Calculated properties

TaWMo2Co12 (space group P-6m2), Nb substituting for Mo, 1 in 6; r²SCAN; density of states within about 0.4 eV of the Fermi level 0.621 states/eV per atom; spin polarisation near the Fermi level -8.20 %; net spin moment of the cell 16.89 μB; largest spin moment on one atom 0.744 μB
Mg₇Au (space group Fm-3m); r2SCAN+rVV10 (remark: doubtful); density of states within about 0.4 eV of the Fermi level 0.454 states/eV per atom
T′-La2CuO4 (space group I4/mmm), K substituting for La, 1 in 10; r2SCAN+SOC; density of states within about 0.4 eV of the Fermi level 0.666 states/eV per atom
IrCu7 (space group P4/mmm), neutral Ir vacancy, 32-atom cell; r²SCAN; density of states within about 0.4 eV of the Fermi level 0.472 states/eV per atom
NbW2SnS8 (space group P3m1), Bi substituting for W (site 2 of 2), 1 in 6; r2SCAN+rVV10; density of states within about 0.4 eV of the Fermi level 0.318 states/eV per atom
Fe4Co3Pd (space group I4/mmm), Ru substituting for Co (next to 4 Co and 8 Fe), 1 in 12; HSE12s; density of states within about 0.4 eV of the Fermi level 0.260 states/eV per atom; spin polarisation near the Fermi level -13.50 %; net spin moment of the cell 76.84 μB; largest spin moment on one atom 3.590 μB
Pt₅Ag₃ (space group Cm), aluminum dopant on a platinum site (AlPt) (site 1 of 3), 1 out of 20; GGA-PBEsol; density of states within about 0.4 eV of the Fermi level 0.693 states/eV per atom
Ca₅Cu₂In (space group Fmmm), neutral indium on the calcium site (InCa) (14-fold site), supercell size: 32 atoms; LDA; density of states within about 0.4 eV of the Fermi level 0.709 states/eV per atom